With DFT-r2SCAN, we obtain for Zr11Co4Zn9 (Cmmm) a states at the Fermi level per eV per atom of its element (Zr 4d) of 0.72, a states at the Fermi level per eV per atom of its element (Co 3d) of 0.53 and a states at the Fermi level per eV per atom of its element (Zn 3d) of 0.012.

With r²SCAN+rVV10, we obtain for As<sub>5</sub>Ba<sub>8</sub>O (I-4, tetragonal) a states at the Fermi level per eV per atom of its element (Ba 5d) of 0.23, a states at the Fermi level per eV per atom of its element (As 4s) of 0.005, a states at the Fermi level per eV per atom of its element (As 4p) of 1.46 and a states at the Fermi level per eV per atom of its element (O 2p) of 0.049.

Calculations on Ta5Se8 (C2/m) with DFT-r2SCAN yield a states at the Fermi level per eV per atom of its element (Ta 5d) of 0.43 and a states at the Fermi level per eV per atom of its element (Se 4p) of 0.073.

With DFT-r2SCAN, we obtain for ZrNiZn2 (Pmmn) a states at the Fermi level per eV per atom of its element (Zr 4d) of 1.08, a states at the Fermi level per eV per atom of its element (Ni 3d) of 0.40 and a states at the Fermi level per eV per atom of its element (Zn 3d) of 0.012.

With DFT-r2SCAN, we obtain for AgSc<sub>4</sub> (I4/mmm, tetragonal) a states at the Fermi level per eV per atom of its element (Sc 3d) of 0.80 and a states at the Fermi level per eV per atom of its element (Ag 4d) of 0.057.

Calculations on SrRh2GeAs (I4mm) with DFT-r2SCAN yield a states at the Fermi level per eV per atom of its element (Sr 4d) of 0.37, a states at the Fermi level per eV per atom of its element (Rh 4d) of 0.67, a states at the Fermi level per eV per atom of its element (Ge 4s) of 0.034, a states at the Fermi level per eV per atom of its element (Ge 4p) of 0.22, a states at the Fermi level per eV per atom of its element (As 4s) of 0.021 and a states at the Fermi level per eV per atom of its element (As 4p) of 0.41.

Calculations on CoIr2Te6 (C2/m) with DFT-r2SCAN yield a states at the Fermi level per eV per atom of its element (Co 3d) of 0.38, a states at the Fermi level per eV per atom of its element (Ir 5d) of 0.26, a states at the Fermi level per eV per atom of its element (Te 5s) of 0.024 and a states at the Fermi level per eV per atom of its element (Te 5p) of 0.20.

With DFT-r2SCAN, we obtain for ordered BaIn<sub>0.5</sub>Al<sub>0.5</sub> (Imm2, orthorhombic) a states at the Fermi level per eV per atom of its element (Ba 5d) of 0.65, a states at the Fermi level per eV per atom of its element (In 5s) of 0.020, a states at the Fermi level per eV per atom of its element (In 5p) of 0.52 and a states at the Fermi level per eV per atom of its element (Al 3p) of 0.63.

Calculations on AlGaNi (Pnma, orthorhombic) with DFT-r2SCAN yield a states at the Fermi level per eV per atom of its element (Ni 3d) of 0.37, a states at the Fermi level per eV per atom of its element (Ga 4s) of 0.044, a states at the Fermi level per eV per atom of its element (Ga 4p) of 0.30 and a states at the Fermi level per eV per atom of its element (Al 3p) of 0.23.

With DFT-r2SCAN, we obtain for CaGe<sub>2</sub>NiZn (I-4m2, tetragonal) a states at the Fermi level per eV per atom of its element (Ca 3d) of 0.27, a states at the Fermi level per eV per atom of its element (Ni 3d) of 0.72, a states at the Fermi level per eV per atom of its element (Zn 3d) of 0.018, a states at the Fermi level per eV per atom of its element (Ge 4s) of 0.035 and a states at the Fermi level per eV per atom of its element (Ge 4p) of 0.37.

Calculations on AlGe<sub>2</sub>Y<sub>3</sub> (Pnma, orthorhombic) with DFT-r2SCAN yield a states at the Fermi level per eV per atom of its element (Y 4d) of 0.71, a states at the Fermi level per eV per atom of its element (Al 3p) of 0.15, a states at the Fermi level per eV per atom of its element (Ge 4s) of 0.007 and a states at the Fermi level per eV per atom of its element (Ge 4p) of 0.099.

Calculations on Ag<sub>7</sub>In<sub>2</sub>Sn<sub>2</sub> (C2/m, monoclinic) with DFT-r2SCAN yield a states at the Fermi level per eV per atom of its element (Ag 4d) of 0.052, a states at the Fermi level per eV per atom of its element (In 5s) of 0.12, a states at the Fermi level per eV per atom of its element (In 5p) of 0.47, a states at the Fermi level per eV per atom of its element (Sn 5s) of 0.080 and a states at the Fermi level per eV per atom of its element (Sn 5p) of 0.51.

Calculations on CoCu<sub>2</sub>RhSc<sub>4</sub> (R-3m, rhombohedral) with DFT-r2SCAN yield a states at the Fermi level per eV per atom of its element (Sc 3d) of 0.65, a states at the Fermi level per eV per atom of its element (Co 3d) of 0.34, a states at the Fermi level per eV per atom of its element (Rh 4d) of 0.18 and a states at the Fermi level per eV per atom of its element (Cu 3d) of 0.14.

With DFT-r2SCAN, we obtain for Ta2MoGa (P4/mmm) a states at the Fermi level per eV per atom of its element (Ta 5d) of 0.83, a states at the Fermi level per eV per atom of its element (Mo 4d) of 0.36, a states at the Fermi level per eV per atom of its element (Ga 4s) of 0.020 and a states at the Fermi level per eV per atom of its element (Ga 4p) of 0.14.

With DFT-r2SCAN, we obtain for Ta6NbPt (Amm2) a states at the Fermi level per eV per atom of its element (Ta 5d) of 0.78, a states at the Fermi level per eV per atom of its element (Nb 4d) of 0.69 and a states at the Fermi level per eV per atom of its element (Pt 5d) of 0.25.

With DFT-r2SCAN, we obtain for C<sub>3</sub>Mg<sub>2</sub>Ti<sub>5</sub> (R-3m, rhombohedral) a states at the Fermi level per eV per atom of its element (Ti 3d) of 0.71 and a states at the Fermi level per eV per atom of its element (C 2p) of 0.058.

With DFT-r2SCAN, we obtain for AgGa<sub>2</sub>Pd<sub>3</sub> (P4/mmm, tetragonal) a states at the Fermi level per eV per atom of its element (Pd 4d) of 0.23, a states at the Fermi level per eV per atom of its element (Ag 4d) of 0.047, a states at the Fermi level per eV per atom of its element (Ga 4s) of 0.067 and a states at the Fermi level per eV per atom of its element (Ga 4p) of 0.31.

Calculations on CaGa<sub>4</sub>Mn<sub>3</sub>O<sub>12</sub> (Im-3, cubic) with r²SCAN+U yield a states at the Fermi level per eV per atom of its element (Ca 3d) of 0.048, a states at the Fermi level per eV per atom of its element (Mn 3d) of 0.40, a states at the Fermi level per eV per atom of its element (Ga 4s) of 0.002, a states at the Fermi level per eV per atom of its element (Ga 4p) of 0.007 and a states at the Fermi level per eV per atom of its element (O 2p) of 0.38.

With DFT-r2SCAN, we obtain for ZrPdZnAl (F-43m) a states at the Fermi level per eV per atom of its element (Zr 4d) of 0.61, a states at the Fermi level per eV per atom of its element (Pd 4d) of 0.19, a states at the Fermi level per eV per atom of its element (Zn 3d) of 0.008 and a states at the Fermi level per eV per atom of its element (Al 3p) of 0.22.

Calculations on CoGa<sub>2</sub>Y<sub>5</sub> (Pbam, orthorhombic) with DFT-r2SCAN yield a states at the Fermi level per eV per atom of its element (Y 4d) of 0.50, a states at the Fermi level per eV per atom of its element (Co 3d) of 0.19, a states at the Fermi level per eV per atom of its element (Ga 4s) of 0.015 and a states at the Fermi level per eV per atom of its element (Ga 4p) of 0.42.

Calculations on Ca<sub>2</sub>Rh<sub>12</sub>Si<sub>7</sub> (P-3, trigonal) with DFT-r2SCAN yield a states at the Fermi level per eV per atom of its element (Ca 3d) of 0.22, a states at the Fermi level per eV per atom of its element (Rh 4d) of 0.46 and a states at the Fermi level per eV per atom of its element (Si 3p) of 0.27.

With DFT-r2SCAN, we obtain for Al<sub>3</sub>Co<sub>2</sub>La<sub>5</sub> (Cmcm, orthorhombic) a states at the Fermi level per eV per atom of its element (La 5d) of 0.81, a states at the Fermi level per eV per atom of its element (La 4f) of 0.11, a states at the Fermi level per eV per atom of its element (Co 3d) of 0.87 and a states at the Fermi level per eV per atom of its element (Al 3p) of 0.60.

Calculations on La7BiSb2N2 (I4/mmm) with r²SCAN+rVV10 yield a states at the Fermi level per eV per atom of its element (La 5d) of 1.15, a states at the Fermi level per eV per atom of its element (La 4f) of 0.15, a states at the Fermi level per eV per atom of its element (Bi 6s) of 0.009, a states at the Fermi level per eV per atom of its element (Bi 6p) of 0.16, a states at the Fermi level per eV per atom of its element (Sb 5s) of 0.006 and a states at the Fermi level per eV per atom of its element (Sb 5p) of 0.12.

With DFT-r2SCAN, we obtain for FeGa<sub>2</sub>Sc (Pnma, orthorhombic) a states at the Fermi level per eV per atom of its element (Sc 3d) of 0.54, a states at the Fermi level per eV per atom of its element (Fe 3d) of 0.64, a states at the Fermi level per eV per atom of its element (Ga 4s) of 0.015 and a states at the Fermi level per eV per atom of its element (Ga 4p) of 0.19.

Calculations on IrMg<sub>5</sub>Y (Cmcm, orthorhombic) with DFT-r2SCAN yield a states at the Fermi level per eV per atom of its element (Y 4d) of 0.63 and a states at the Fermi level per eV per atom of its element (Ir 5d) of 0.29.

Calculations on CsUSe2 (R-3m) with r²SCAN+rVV10 yield a states at the Fermi level per eV per atom of its element (U 6d) of 0.061, a states at the Fermi level per eV per atom of its element (U 5f) of 0.28 and a states at the Fermi level per eV per atom of its element (Se 4p) of 0.022.

With DFT-r2SCAN, we obtain for AgAl<sub>3</sub> (P2/c, monoclinic) a states at the Fermi level per eV per atom of its element (Ag 4d) of 0.077 and a states at the Fermi level per eV per atom of its element (Al 3p) of 0.26.

With DFT-r2SCAN, we obtain for AsHfPTi (P-3m1, trigonal) a states at the Fermi level per eV per atom of its element (Hf 5d) of 0.42, a states at the Fermi level per eV per atom of its element (Ti 3d) of 0.62, a states at the Fermi level per eV per atom of its element (As 4s) of 0.005, a states at the Fermi level per eV per atom of its element (As 4p) of 0.048 and a states at the Fermi level per eV per atom of its element (P 3p) of 0.030.

With DFT-r2SCAN, we obtain for AuPd<sub>3</sub>Zr<sub>8</sub> (P4/mmm, tetragonal) a states at the Fermi level per eV per atom of its element (Zr 4d) of 0.61, a states at the Fermi level per eV per atom of its element (Pd 4d) of 0.26 and a states at the Fermi level per eV per atom of its element (Au 5d) of 0.086.

Calculations on CaGeLi (Pnma, orthorhombic) with DFT-r2SCAN yield a states at the Fermi level per eV per atom of its element (Ca 3d) of 0.45, a states at the Fermi level per eV per atom of its element (Ge 4s) of 0.013 and a states at the Fermi level per eV per atom of its element (Ge 4p) of 1.19.

Calculations on TiNb2Ga2 (P4/mbm) with DFT-r2SCAN yield a states at the Fermi level per eV per atom of its element (Ti 3d) of 1.14, a states at the Fermi level per eV per atom of its element (Nb 4d) of 1.01, a states at the Fermi level per eV per atom of its element (Ga 4s) of 0.006 and a states at the Fermi level per eV per atom of its element (Ga 4p) of 0.10.

Calculations on Mg4VPt5 (P4/mmm) with DFT-r2SCAN yield a states at the Fermi level per eV per atom of its element (V 3d) of 1.16 and a states at the Fermi level per eV per atom of its element (Pt 5d) of 0.18.